DFT-r2SCAN run on Cs2SiF6 (Fm-3m) finished: shortest Si–F bond length = 1.70 Å, shortest Cs–F bond length = 3.18 Å